Simulation summary

Task: estimate the r2SCAN+rVV10 result for K4Sn3Se8 (space group Ccce, orthorhombic).
Answer: m*_DOS (electrons) 0.51 m0, effective density of states at the conduction band edge at 300 K 9e+18 per cm³, energy distance from the lowest conduction band to the next 0.14 eV, effective mass of a hole (m*h) 2.7 m0, valence-band density-of-states effective mass 4.2 m0 and Nv at 300 K 2.2e+20 per cm³

Q: What does r2SCAN give for Li2PaUO6 (space group R-3, rhombohedral)?
A: The m*_DOS (electrons) is 5.3 m0, the effective density of states at the conduction band edge at 300 K is 3.1e+20 per cm³, the CB1–CB2 separation within the CBM spin channel is 0.01 eV, the spin splitting between the conduction band edges is 0.10 eV, the valence-band density-of-states effective mass is 31 m0 and the Nv at 300 K is 4.4e+21 per cm³.

Task: estimate the r2SCAN+rVV10 result for LiAl2(OH)6Br layered double hydroxide.
Answer: m*_DOS (electrons) 0.49 m0, effective density of states at the conduction band edge at 300 K 8.7e+18 per cm³, energy distance from the lowest conduction band to the next 0.37 eV, effective mass of a hole (m*h) 5.2 m0, valence-band density-of-states effective mass 7.8 m0 and Nv at 300 K 5.5e+20 per cm³

Q: What does r2SCAN+rVV10 give for PbBAsS4 (space group P21, monoclinic)?
A: The m*_DOS (electrons) is 0.89 m0, the effective density of states at the conduction band edge at 300 K is 2.1e+19 per cm³, the energy distance from the lowest conduction band to the next is 0.10 eV, the effective mass of a hole (m*h) is 2.1 m0, the valence-band density-of-states effective mass is 4.8 m0 and the Nv at 300 K is 2.6e+20 per cm³.